DFT results

According to HISS, a (110) film of YPtPdIn (about 12 Å thick) has a density of states within about 0.2 eV of the Fermi level of 0.434 states/eV per atom. At the r2SCAN level, the (0 0 1) Ag₂Zn₈Ga surface in C2/m (slab thickness = 6.3 Å) (remark: doubtful) shows a density of states within about 0.2 eV of the Fermi level of 0.250 states/eV per atom. At the r2SCAN level, the (0 1 0) Cs₄RhO₄ surface in C2/m (slab thickness = 13.2 Å) shows a theoretical band gap of 0.80 eV. According to LDA, a neutral V_Al center (next to 4 As) in Al₅As₃Se₃ in Pm (33-atom supercell, elemental reference states) (remark: doubtful: it includes the strain energy of another functional's geometry) has a defect formation energy of 4.39 eV. According to r2SCAN, a Zr_Cd center in Cd₂SnO₄ in Pbam (1 in every 8 substituted) has a lattice constant a of 5.588 Å, a lattice constant b of 10.03 Å, a lattice constant c of 3.241 Å, a mean distance from the doped site to its 6 nearest neighbours of 2.180 Å and a change in volume per atom of 2.259 %. At the SOGGA level, the (1 0 1) Au₄Cu surface in I4/mmm (slab thickness = 8.5 Å) shows a work function of 5.00 eV. At the HSE06 level, Sb substituting for Nb in C15 NbCr2 in Fd-3m (1 in 8) (remark: doubtful: it includes the strain energy of another functional's geometry) shows a substitution energy of -0.10 eV. According to r2SCAN, the (1 0 1) TaAl surface in I4₁/amd (slab thickness = 10.7 Å) has a mean distance to the nearest neighbour of 2.741 Å, a distance between the film's outermost nuclei of 9.510 Å and a shortest distance between two atoms of 2.700 Å. According to r2SCAN, ScZn₂ in P6̄2m has a density of states within about 0.4 eV of the Fermi level of 0.489 states/eV per atom. According to LDA, CaPtAs in I4₁md has a density of states within about 0.4 eV of the Fermi level of 0.415 states/eV per atom. At the SevenNet-l3i5 (machine-learned potential) level, a neutral V_Cr center in CrMnCoSi in F4̄3m (32-atom supercell, elemental reference states) shows a defect formation energy of 1.00 eV. At the PBEsol level, Ti₄PdZn in P4/mmm shows a volume of 15.6 Å³ per atom. According to HSE06, Y₄Co₄InGa in P4/m (remark: doubtful: it relaxed to a cell whose proportions differ from the given one's by over 8%) has a theoretical band gap of 0.00 eV. At the RPA@r²SCAN level, ordered Ta₀.₅Nb₀.₅Ru in P4/mmm shows an energy of mixing from TaRu and NbRu in the P4/mmm structure of -22.32 meV/atom. At the HSE06 level, the (0 1 0) MgPdF₄ surface in Cmmm (slab thickness = 13.3 Å) shows a work function of 6.16 eV. At the N12 level, PbCd₃Se₂S₂ in Cm shows a mean electron mass of 0.34 electron masses.